Simulation summary

a single NO molecule on a free-standing nanoporous h-BN monolayer (one N and its three nearest neighbours removed, 6 pore-edge atoms substituted by O) (in its physisorption well on the way out) was studied in r2SCAN+rVV10, where its distance dCM along the surface normal from the sheet's mid-plane to the centre of mass equals 2.34 angstrom, its in-plane separation between the molecular center of mass (COM) and the center of the defect equals 0.10 angstrom, its angle between the line from the molecule's N to its O and the normal that points away from the sheet equals 175 degrees, its atoms-in-molecules (AIM) net charge of the molecule equals -0.01 e, its shortest distance from the molecule's O to the sheet's O equals 3.06 Å and its closest O(molecule)···B(sheet) contact equals 3.36 angstrom.

Within r2SCAN+rVV10, one H2O molecule on free-standing graphene with a divacancy (bound by physisorption) (remark: the molecule can also react with the sheet) is found to have a distance dCM along the surface normal from the sheet's mid-plane to the centre of mass of 2.90 angstrom, an in-plane separation between the molecular center of mass (COM) and the center of the defect of 0.04 angstrom, an angle between the line from the molecule's O to the mean of its H and the normal that points away from the sheet of 177 degrees, an atoms-in-molecules (AIM) net charge of the molecule of -0.01 e, a closest H(molecule)···C(sheet) contact of 2.55 angstrom and a longest O-H bond length in the molecule of 0.966 Å.

one H2 molecule on free-standing monolayer 1H-WSe2 with two Se vacancies, one in each face and as close as they can be (bound by physisorption) was studied in r2SCAN+rVV10 (remark: the molecule can also react with the sheet), where its distance dCM along the surface normal from the sheet's mid-plane to the centre of mass equals 3.83 angstrom, its in-plane separation between the molecular center of mass (COM) and the center of the defect equals 0.00 angstrom, its acute angle between the molecule's axis and the sheet's normal equals 1 degrees, its atoms-in-molecules (AIM) net charge of the molecule equals -0.01 e, its closest H(molecule)···W(sheet) contact equals 3.82 angstrom and its closest H(molecule)···Se(sheet) contact equals 3.64 angstrom.

a pristine freestanding hexagonal SiO2 bilayer with one N2 molecule on it (in its well within the opening) was studied in r2SCAN+rVV10, where its distance dCM along the surface normal from the sheet's mid-plane to the centre of mass equals 0.01 angstrom, its acute angle between the molecule's axis and the sheet's normal equals 0 degrees, its atoms-in-molecules (AIM) net charge of the molecule equals -0.04 e, its closest N(molecule)···O(sheet) contact equals 3.07 angstrom, its closest N(molecule)···Si(sheet) contact equals 3.22 angstrom and its N-N bond length in the molecule equals 1.099 Å.

Within r2SCAN+rVV10, one H2 molecule on free-standing pristine monolayer 1T-PtSe2 (bound by physisorption) is found to have a distance dCM along the surface normal from the sheet's mid-plane to the centre of mass of 4.46 angstrom, an acute angle between the molecule's axis and the sheet's normal of 71 degrees, an atoms-in-molecules (AIM) net charge of the molecule of 0.00 e, a closest H(molecule)···Se(sheet) contact of 3.42 angstrom, a H-H bond length in the molecule of 0.742 Å and a maximum atomic displacement in the sheet of 0.00 angstrom.

one H2O molecule on free-standing monolayer 1H-MoS2 with two S vacancies, one in each face and as close as they can be (dissociated and chemisorbed) was studied in r2SCAN+rVV10 (remark: one such state, which may not be the lowest), where its distance dCM along the surface normal from the sheet's mid-plane to the centre of mass equals 1.17 angstrom, its in-plane separation between the molecular center of mass (COM) and the center of the defect equals 0.00 angstrom, its Bader charge of the molecule's atoms together equals -0.96 e, its closest O(molecule)···Mo(sheet) contact equals 2.16 angstrom, its closest H(molecule)···Mo(sheet) contact equals 2.02 angstrom and its longest O-H distance between the molecule's formerly bonded atoms equals 2.196 Å.